Computed values

formula	space group	functional	result
rock-salt RbF	Fm-3m	LDA	conduction-band effective mass 0.45 m_0
CdZn2SeTe2	I-4m2	HSE06@PBE	theoretical band-gap energy 1.67 eV